Simulation summary

crystal; space group; case; functional; remark; formation energy [eV]
Cd3HgSe3Te; P3m1, No. 156; neutral Se on the Te site (Se_Te), relative to the pure elements, supercell of 32 atoms; DFT (r2SCAN); -; -0.3
Au6Cu; P4/mmm; neutral Au vacancy (10-fold site), 28-atom cell, Cu-rich; DFT-PBEsol; -; 1.1
La3CuN3; P4/mmm, No. 123; neutral La vacancy (V_La) (6-fold site), relative to the pure elements, supercell of 28 atoms; DFT (LDA); doubtful: it includes the strain energy of another functional's geometry; 5.5
YPdAl5; P4/mmm, No. 123; neutral H interstitial defect (H_i), relative to the pure elements, supercell of 28 atoms; r2SCAN+SOC; -; 0.2
Nb4VN5; P-6m2, No. 187; neutral H interstitial defect (H_i), relative to the pure elements, supercell of 40 atoms; DFT-PBEsol; -; 0.6
ordered Sr4.5Ca0.5Si3; C2/m, No. 12; neutral Sr vacancy (V_Sr) (site 1 of 3), relative to the pure elements, supercell of 32 atoms; MACE-MPA-0 (machine-learned potential); -; 1.0
In4N3As; P3m1; neutral N vacancy (site 2 of 3), 32-atom cell, from the pure elements; PET-OMAD-S+D3(BJ) (machine-learned potential); -; 1.5
YPd7; Fm-3m, No. 225; neutral H interstitial defect (H_i), Pd-rich limit, 32-atom supercell; r2SCAN+SOC; doubtful: it includes the strain energy of another functional's geometry; -0.3
Ba6PN2; P-1, No. 2; neutral Ba vacancy (V_Ba) (next to 2 N and 1 P), relative to the pure elements, supercell of 36 atoms; DFT-PBEsol; doubtful: it relaxed to a cell whose proportions differ from the given one's by over 8%; 1.2
LiScNiSi; F-43m, No. 216; neutral Li on the Sc site (Li_Sc), relative to the pure elements, supercell of 32 atoms; DFT (r2SCAN); doubtful; 1.6
MoPtPdNi; P4mm, No. 99; neutral Mo vacancy (V_Mo), relative to the pure elements, supercell of 32 atoms; DFT (r2SCAN); -; 2.2
BeHg6Te7; R3; neutral Te vacancy (site 1 of 3), 28-atom cell, from the pure elements; DFT (r2SCAN); doubtful: it includes the strain energy of another functional's geometry; 1.1